Computed values

Task: estimate the PBEsol+DMFT result for molybdenum dioxide (space group C2/m).
Answer: largest lasting moment of a d shell in the paramagnet 2.046 μB and largest instantaneous moment of a d shell 2.426 μB

Task: estimate the PBEsol result for InSn4AuSb4 (space group P2) (at 3 GPa).
Answer: density of states within about 0.2 eV of the Fermi level 0.482 states/eV per atom

Task: estimate the WC result for TiWSi2C4 (space group P3m1) (P3m1 order with 30% unlike pairs) (remark: doubtful: the average over energy may be far from the value at the Fermi level itself, and can even change the other way).
Answer: density of states within about 0.4 eV of the Fermi level 0.332 states/eV per atom

Q: What does PET-OMat-S (machine-learned potential) give for ZrSnS4 (space group P-4m2)?
A: The lowest optical phonon at the zone centre (negative if imaginary) is 33.74 cm⁻¹.

Task: estimate the r2SCAN result for Be2Si2P3Sb (space group C2).
Answer: transverse speed of sound in a polycrystal 4.520 km/s and elastic Debye temperature 562.4 K

Task: estimate the HISS+SOC result for Zn5Hg3S6Te2 (space group P3m1).
Answer: calculated band gap 0.7 eV

Task: estimate the rVV10 result for CmPd3 (space group Pm-3m) (+1.5% uniaxial strain along [110]).
Answer: density of states within about 0.4 eV of the Fermi level 0.537 states/eV per atom and largest spin moment on one atom 6.630 μB

Task: estimate the PBEsol result for TiHf2SiO8 (space group Cmm2) (-3% biaxial strain in the (001) plane, other dimensions held) (remark: doubtful).
Answer: energy relative to the unstrained cell 34.17 meV/atom